{"formula": "surface step chd* → cyclo[CH2CHCHCHCHCH]* + H* on the Mo(110) surface carrying 1.7 preadsorbed C6H6 per nm²", "case": "1.75 nm² cell, chd: 1,3-cyclohexadiene", "xc": "optB88-vdW//rev-vdW-DF2", "remark": "the same calculation in rev-vdW-DF2 missed its lab check on clean surfaces' barriers; any barrier to entering the layer is left out", "energy of the transition state relative to the gas-phase reactant [eV]": -2.12}